Calculations on bis(tert-butylimido)bis(dimethylamido)molybdenum adsorbed on amorphous SiO2 with 4.1 OH per nm² (1.45 nm² cell) with transition-state theory on r2SCAN+rVV10 (remark: not checked against measurements; one patch of a glass that a learned potential made; the slab has a lower form) yield an Ea(molecular desorption, 250 °C) in the Arrhenius rate law of 1.27 eV, a log10 of the prefactor of molecular desorption in s⁻¹ at 250 °C of 21.2, a common logarithm of k_des in s⁻¹ for the molecularly adsorbed species leaving intact at 150 °C of 6.0, a common logarithm of k_des in s⁻¹ for the molecularly adsorbed species leaving intact at 250 °C of 8.9, a common logarithm of k_des in s⁻¹ for the molecularly adsorbed species leaving intact at 350 °C of 10.9 and a common logarithm of k_des in s⁻¹ for the molecularly adsorbed species leaving intact at 450 °C of 12.3. With transition-state theory on rev-vdW-DF2//r2SCAN+rVV10, we obtain for acetic acid adsorbed on NH2/NH-terminated amorphous Si3N4 (4.3 NH2/nm², 4.3 NH/nm²) (supercell area of 1.16 nm²) (remark: not checked against measurements; one patch of a glass that a learned potential made; the slab has a lower form) an Ea(molecular desorption, 250 °C) in the Arrhenius rate law of 0.86 eV, a common logarithm of k_des in s⁻¹ for the molecularly adsorbed species leaving intact at 150 °C of 7.9, a common logarithm of k_des in s⁻¹ for the molecularly adsorbed species leaving intact at 250 °C of 9.9, a common logarithm of k_des in s⁻¹ for the molecularly adsorbed species leaving intact at 350 °C of 11.2 and a common logarithm of k_des in s⁻¹ for the molecularly adsorbed species leaving intact at 450 °C of 12.2. Calculations on tetrakis(dimethylamido)hafnium adsorbed on Ru(0001) surface covered by a quarter monolayer of oxygen on hcp sites in a (2×2) pattern (supercell area of 1.01 nm²) with transition-state theory on rev-vdW-DF2//r2SCAN+rVV10 (remark: not checked against measurements; crowded by its periodic images) yield an Ea(molecular desorption, 250 °C) in the Arrhenius rate law of 2.50 eV, a common logarithm of k_des in s⁻¹ for the molecularly adsorbed species leaving intact at 150 °C of -6.0, a common logarithm of k_des in s⁻¹ for the molecularly adsorbed species leaving intact at 250 °C of -0.2, a common logarithm of k_des in s⁻¹ for the molecularly adsorbed species leaving intact at 350 °C of 3.6 and a common logarithm of k_des in s⁻¹ for the molecularly adsorbed species leaving intact at 450 °C of 6.4.